Within r2SCAN, the (102) facet of CTiV3 (No. 62) is found to have a work function of 4.04 eV.